At the rev-vdW-DF2 level, AlBN2 in Cm shows a calculated band gap of 2.23 eV.

According to hybrid DFT (HSE06), Br₂FrK₂ORb in I4mm, No. 107 has a calculated band gap of 2.11 eV.

At the mBJ level, Zr2N2Se in P63/mmc (at 12 GPa) shows a calculated band gap of 0.90 eV.

At the hybrid DFT (HSE06) level, NSSc₂ in R3̄m, No. 166 shows a calculated band gap of 0.00 eV.

According to TM, Hf₃O₈Zr in P4̄m2, No. 115 ((100) in-plane biaxial strain of -0.75%) has a calculated band gap of 4.41 eV.

Measurements on unstrained HgSe (F-43m) find a band gap of 0.0 eV (zero-gap material). At the MS1 level, zinc-blende HgSe ((111) in-plane biaxial strain of -3%) shows a calculated band gap of 0.00 eV.

According to hybrid DFT (HSE06), CaLaRu2Sn2 in P4mm (+4.5% biaxial strain in the (001) plane) has a calculated band gap of 0.00 eV.

According to HISS, As₂CuNiSr₂ in P6̄m2, No. 187 (same cell size and shape as Sr₂NiCuP₂) has a calculated band gap of 0.00 eV.